First-principles data

At the DFT-r2SCAN level, Mg₂InCuAl₃Ge₂ (space group Amm2) shows a mean bond length at the In site for 11-fold coordination of 3.019 Å.
According to DFT-r2SCAN, CaTi₂In₂Ga₂ intermetallic (space group Imm2) has a mean bond length at the In site for 11-fold coordination of 3.012 Å.